DFT results

Rb2VS3 (space group Cmcm, no. 63) by HSE06 hybrid DFT → calculated Eg (direct) 1.96 eV
TlPbNdBr6 (space group P-31c) by r2SCAN+rVV10 (remark: 4f levels left out) → calculated Eg (direct) 3.90 eV
Cs2BaU2Se7 (space group I4/mmm, no. 139) by HSE06 hybrid DFT → calculated Eg (direct) 1.47 eV
LiMgWF6 (space group P-31c, no. 163) by HSE06 hybrid DFT → calculated Eg (direct) 3.89 eV
BaCdS2 (space group Pnma, no. 62) by HSE06 hybrid DFT → calculated Eg (direct) 2.65 eV, calculated band gap with SOC 2.65 eV
wurtzite-stannite Cu2MnSiSe4 by HSE06 hybrid DFT → calculated Eg (direct) 2.10 eV
LiSbS2 (space group C2/c, no. 15) by HSE06 hybrid DFT → calculated Eg (direct) 1.00 eV, calculated band gap with SOC 0.89 eV, calculated Eg^dir (with SOC) 0.91 eV
FrHF2 (space group I4/mcm, no. 140) by HSE06 hybrid DFT → calculated Eg (direct) 7.83 eV, calculated band gap with SOC 7.54 eV, calculated Eg^dir (with SOC) 7.54 eV
CaLaAgTe3 (space group P21/m, no. 11) by HSE06 hybrid DFT → calculated Eg (direct) 1.41 eV, calculated band gap with SOC 1.01 eV, calculated Eg^dir (with SOC) 1.26 eV
Na2CeNpBr8 (space group P-1) by r2SCAN+U → calculated Eg (direct) 1.97 eV, calculated band gap with SOC 1.69 eV
C14H18N4O4S2 (space group P-1, no. 2) by HSE06 hybrid DFT → calculated Eg (direct) 3.28 eV, calculated band gap with SOC 3.21 eV
Li2TlPuCl8 (space group Cmmm, no. 65) by r2SCAN+rVV10 → calculated Eg (direct) 0.12 eV, calculated band gap with SOC 0.00 eV
Rb3Os2Br9 (space group P63/mmc) by r2SCAN+rVV10 → calculated Eg (direct) 0.77 eV, calculated band gap with SOC 0.57 eV
Zn2TeSe (space group I-42d) by HSE06 hybrid DFT → calculated Eg (direct) 2.29 eV, calculated band gap with SOC 2.08 eV, calculated Eg^dir (with SOC) 2.08 eV [measured: ZnSe0.5Te0.5 (alloy, F-43m): band gap 2.3 eV]
C28H28CoN2O12 (space group P-1) by HSE06 hybrid DFT → calculated Eg (direct) 3.25 eV
K3Ac2NpS6 (space group C2/m) by HSE06 hybrid DFT → calculated Eg (direct) 2.32 eV